DFT results

| crystal | system | method | remark | result |
|---|---|---|---|---|
| clean Pt(111) | ordered monolayer of the phosphonic acid C4H11O3P (R-PO(OH)2 → RPO3* + H2, R = butyl) | rev-vdW-DF2 | this kind of calculation missed its lab check | optimal packing density among 3.75, 4.28 and 5 (lowest energy per molecule) 4.28 molecules/nm² |
| bare rutile TiO2(110) | ordered monolayer of the phosphonic acid C2H7O3P (R-PO(OH)2 → RPO3H* + H*, R = ethyl, H* on a surface anion) | r2SCAN+rVV10 on rev-vdW-DF2 geometries | this kind of calculation missed its lab check; sensitive to the slab's thickness; at one density or more, not every molecule is bonded to the surface; at one density or more, a proton has passed between the heads, so the equation gives their average form; at one density or more, protons moved, so the layer isn't quite the equation's product | optimal packing density among 2.61, 3.49 and 5.23 (lowest energy per molecule) 2.61 molecules/nm² |
| bare (110) surface of NiAl | ordered monolayer of the thiol C11H25NS (R-SH → RS* + ½ H2, R = 11-aminoundecyl) | r2SCAN+rVV10 on rev-vdW-DF2 geometries | this kind of calculation missed its lab check | optimal packing density in terms of energy per molecule, comparing 3.46 and 4.33 3.46 molecules/nm² |
| bare (110) surface of RuAl | ordered monolayer of the carboxylic acid C12H24O3 (R-COOH → RCOO* + ½ H2, R = 11-hydroxyundecyl) | rev-vdW-DF2 | this kind of calculation missed its lab check; r2SCAN+rVV10's magnetism here may be an artefact | optimal packing density among 3.19, 3.99 and 5.32 (lowest energy per molecule) 5.32 molecules/nm² |
| clean Ti(0001) | ordered monolayer of the thiol C4H10S (R-SH → RS* + ½ H2, R = butyl) | optB88-vdW on rev-vdW-DF2 geometries | this kind of calculation missed its lab check; r2SCAN+rVV10's magnetism here may be an artefact; at one density or more, without spin, though the layer may be magnetic | optimal packing density among 3.85, 4.49 and 5.39 (lowest energy per molecule) 3.85 molecules/nm² |
| bare rutile GeO2(110) | ordered monolayer of the amine C18H39N (R-NH2 → RNH2*, R = octadecyl) | r2SCAN+rVV10 on rev-vdW-DF2 geometries | this kind of calculation missed its lab check; sensitive to the slab's thickness; at one density or more, not every molecule is bonded to the surface | optimal packing density among 2.8, 3.74 and 4.2 (lowest energy per molecule) 2.80 molecules/nm² |
| bare α-Al2O3(0001) | ordered monolayer of the thiol C12H23F3S (R-SH → RS* + H*, R = 12,12,12-trifluorododecyl, H* on a surface anion) | rev-vdW-DF2 | this kind of calculation missed its lab check; at one density or more, protons moved, so the layer isn't quite the equation's product; at one density or more, includes a rearrangement of the surface; at one density or more, a surface atom has sunk, which raises the work function, and another form may be as low | optimal packing density among 2.56, 3.41 and 3.83 (lowest energy per molecule) 3.83 molecules/nm² |
| bare CoSi2(111), ending in a Si-Co-Si trilayer | ordered monolayer of the carboxylic acid C11H5F17O2 (R-COOH → RCOO* + ½ H2, R = 1H,1H,2H,2H-perfluorodecyl) | optB88-vdW on rev-vdW-DF2 geometries | this kind of calculation missed its lab check | optimal packing density among 2.34, 2.73 and 3.28 (lowest energy per molecule) 3.28 molecules/nm² |
| Ge(111), with one H on each top Ge atom | ordered monolayer of the alkene C14H28 (Ge-H* + R-CH=CH2 → Ge-CH2CH2R*, R = dodecyl) | optB88-vdW on rev-vdW-DF2 geometries | this kind of calculation missed its lab check | optimal packing density in terms of energy per molecule, comparing 3.61 and 4.81 4.81 molecules/nm² |
| bare RuO2(110) | ordered monolayer of the amine C12H27N (R-NH2 → RNH2*, R = dodecyl) | BEEF-vdW on rev-vdW-DF2 geometries | this kind of calculation missed its lab check; r2SCAN+rVV10's magnetism here may be an artefact; at one density or more, not every molecule is bonded to the surface; at one density or more, without spin, though the layer may be magnetic | optimal packing density among 2.55, 3.4 and 5.1 (lowest energy per molecule) 2.55 molecules/nm² |
| bare hexagonal La2O3(0001) | ordered monolayer of the sulfonic acid C12H26O3S (R-SO3H → RSO3* + H*, R = dodecyl, H* on a surface anion) | r2SCAN+rVV10 on rev-vdW-DF2 geometries | this kind of calculation missed its lab check; at one density or more, includes a rearrangement of the surface | optimal packing density among 2.99, 3.74 and 4.99 (lowest energy per molecule) 3.74 molecules/nm² |
| bare (10-10) surface of GaN | ordered monolayer of the phosphonic acid C18H39O3P (R-PO(OH)2 → RPO3H* + H*, R = octadecyl, H* on a surface anion) | optB88-vdW on rev-vdW-DF2 geometries | this kind of calculation missed its lab check; at one density or more, protons moved, so the layer isn't quite the equation's product | optimal packing density among 2.43, 3.04 and 4.06 (lowest energy per molecule) 3.04 molecules/nm² |
| clean Co(0001) | ordered monolayer of the amine C10H6F17N (R-NH2 → RNH2*, R = 1H,1H,2H,2H-perfluorodecyl) | optB88-vdW on rev-vdW-DF2 geometries | this kind of calculation missed its lab check | optimal packing density among 2.72, 3.17 and 3.81 (lowest energy per molecule) 3.17 molecules/nm² |
| OH-terminated α-quartz SiO2(0001) with 9.7 geminal OH groups per nm² | ordered monolayer of the silanetriol C11H27NO3Si (O-H* + R-Si(OH)3 → O-Si(OH)2R* + H2O, R = 11-aminoundecyl) | rev-vdW-DF2 | this kind of calculation missed its lab check; the silanes aren't cross-linked; at one density or more, includes a rearrangement of the surface | optimal packing density in terms of energy per molecule, comparing 3.25 and 4.87 3.25 molecules/nm² |
| bare rutile SnO2(110) | ordered monolayer of the sulfonic acid C18H38O3S (R-SO3H → RSO3* + H*, R = octadecyl, H* on a surface anion) | rev-vdW-DF2 | this kind of calculation missed its lab check; sensitive to the slab's thickness; at one density or more, not every molecule is bonded to the surface | optimal packing density among 2.33, 3.11 and 4.66 (lowest energy per molecule) 2.33 molecules/nm² |
| bare Ru(10-10) | ordered monolayer of the phosphonic acid C12H27O3P (R-PO(OH)2 → RPO3H* + ½ H2, R = dodecyl) | r2SCAN+rVV10 on rev-vdW-DF2 geometries | this kind of calculation missed its lab check | optimal packing density in terms of energy per molecule, comparing 3.49 and 4.36 4.36 molecules/nm² |
| bare Cu(110) | ordered monolayer of the thiol C10H5F17S (R-SH → RS* + ½ H2, R = 1H,1H,2H,2H-perfluorodecyl) | optB88-vdW on rev-vdW-DF2 geometries | this kind of calculation missed its lab check; without the metal adatoms that real thiolates bind | optimal packing density among 2.79, 3.19 and 3.72 (lowest energy per molecule) 2.79 molecules/nm² |
| bare Al(111) | ordered monolayer of the amine C8H19N (R-NH2 → RNH2*, R = octyl) | optB88-vdW on rev-vdW-DF2 geometries | this kind of calculation missed its lab check | optimal packing density among 3.63, 4.15 and 4.84 (lowest energy per molecule) 3.63 molecules/nm² |
| clean Ta(110) | ordered monolayer of the amine C10H6F17N (R-NH2 → RNH2*, R = 1H,1H,2H,2H-perfluorodecyl) | optB88-vdW on rev-vdW-DF2 geometries | this kind of calculation missed its lab check | optimal packing density among 2.61, 3.26 and 3.72 (lowest energy per molecule) 2.61 molecules/nm² |